{"formula": "HfRhSi", "sg": "P-62m", "xc": "PET-MAD-S 1.6 (machine-learned potential)", "bulk elastic modulus [GPa]": 181}
{"formula": "Na2GeS3", "sg": "Cmc2_1, orthorhombic", "xc": "MACE-MPA-0 (machine-learned potential)", "bulk elastic modulus [GPa]": 28}
{"formula": "Cu2In2SSe3", "sg": "C2", "xc": "PET-MAD-S 1.6 (machine-learned potential)", "bulk elastic modulus [GPa]": 60}
{"formula": "Ga2AlBAs4", "sg": "Pm, monoclinic", "xc": "PET-MAD-S 1.6 (machine-learned potential)", "bulk elastic modulus [GPa]": 76}
{"formula": "Si3GeO8", "sg": "C2, monoclinic", "xc": "MACE-MPA-0 (machine-learned potential)", "bulk elastic modulus [GPa]": 16}
{"formula": "La2SSe2", "sg": "P-6m2, hexagonal", "xc": "PET-MAD-S 1.6 (machine-learned potential)", "bulk elastic modulus [GPa]": 46}
{"formula": "ScInN2 (scandium indium nitride)", "sg": "C2/m, monoclinic", "xc": "PET-OMat-S+D3(BJ) (machine-learned potential)", "bulk elastic modulus [GPa]": 183}
{"formula": "PbSnI4 (lead tin iodide)", "sg": "P2/m, monoclinic", "xc": "PBE+D3(BJ)", "bulk elastic modulus [GPa]": 14}
{"formula": "Ti3Co3Si2Ge", "sg": "P-6, hexagonal", "xc": "MACE-MPA-0 (machine-learned potential)", "bulk elastic modulus [GPa]": 186}
{"formula": "Ge", "xc": "GFN1-xTB (tight binding)", "bulk elastic modulus [GPa]": 70, "experiment": "bulk modulus 75 GPa (diamond, 300 K)"}
{"formula": "intermetallic MnFe3", "sg": "R-3m, rhombohedral", "xc": "PET-OMat-S (machine-learned potential)", "bulk elastic modulus [GPa]": 27}
{"formula": "ZnSnO3 (zinc tin oxide)", "sg": "C2/m, monoclinic", "xc": "MACE-MPA-0 (machine-learned potential)", "bulk elastic modulus [GPa]": 121}